When the 48 Zn atoms in a-GaZnO (Ga:Zn = 1:2) (pristine, quenched model 5) is calculated with r2SCAN meta-GGA (remark: not checked against measurements; a learned potential made the glass), the standard deviation over atoms of the initial-state Zn 1s shift is 0.34 eV, the lowest initial-state Zn 1s binding-energy shift (relative to their mean) is -0.71 eV and the highest initial-state Zn 1s binding-energy shift (relative to their mean) is 0.95 eV.